DFT results

When the etch step *TiCl + HCl(g) → *TiCl-Cl + H (on 1 O) (HCl splitting its H-Cl bond; once the site has reacted with 1 HCl) on bare tetragonal SrTiO3(001), TiO2-ended (1.21 nm² cell) is calculated with r2SCAN+rVV10 (remark: the saddle covers only a later part of the step; the saddle may be that of another motion), the titanium-chlorine distance in the transition-state geometry, for the bond that forms is 2.73 Å, the interatomic Cl-H distance in the activated complex (bond cleaved by the reaction) is 1.28 Å and the lower bound on the imaginary frequency of the transition state is 148 cm^-1.